Computed values

Formula & Case & Method & Remark & Result \\
\hline
the aqueous cleavage of the W-O bond of WO2(OH)-OWO2OH (a cluster model of WO3) by NH3 & 3 further explicit waters, etchant at 1 mol/L, a path on which the metal first binds the new group & LC-ωPBE-D3(BJ)/SMD//B3LYP-D4 & this method missed its lab check; the change with temperature is unreliable; the metal has fewer neighbors than in many solids, so may react far more easily than its film; the metal may hold too few waters; ωB97M-V's barriers on metals are below measured ones; forms with a further bridge, which can be much lower, were left out & log10 of the Eyring rate per bond in s⁻¹ (80 °C, 1 mol/L of etchant) 1.9 \\
silicon–chlorine bond hydrolysis in SiCl₂(OH)-Cl by liquid water & associative reaction in pure water with 3 more waters included explicitly & r2SCAN-D4/SMD//B3LYP-D4 & this method missed its lab check; the change with temperature is unreliable & log10 of the Eyring rate per bond in s⁻¹ (80 °C, in pure water) 6.5; log10 of the Eyring rate per bond in s⁻¹ (160 °C, in pure water) 6.3 \\
Si-N cleavage reaction in silicon nitride wet etching by aqueous H₂F₃⁻ (model cluster Si(NH₂)₃-NH₂) & microsolvated by 3 extra waters, 1 mol/L etchant, associative route & r2SCAN-D4/SMD//B3LYP-D4 & this method missed its lab check; the change with temperature is unreliable; ωB97M-V's Si-N barriers are far below those from measured etch rates & log10 of the Eyring rate per bond in s⁻¹ (80 °C, 1 mol/L of etchant) 9.5 \\
Si–O bond cleavage in Si(OSiH₃)₂F-OSiH₃ (a cluster model of SiO₂) by HF₂⁻ in aqueous solution & microsolvated by 3 extra waters, 1 mol/L etchant, associative route & r2SCAN-D4/SMD//B3LYP-D4 & this method missed its lab check; the change with temperature is unreliable; B3LYP-D4 and ωB97M-V disagree, so the saddle may be misplaced & log10 of the Eyring rate per bond in s⁻¹ (80 °C, 1 mol/L of etchant) 5.4 \\